indium at a Σ = 17 (410)[001] symmetrical tilt boundary in an fcc copper bicrystal, one solute atom per 0.79 nm² / DFT (r2SCAN) (remark: this method missed its lab check) / energy change on moving the solute from a substitutional site in bulk Cu to the most stable segregation site: -1.13 eV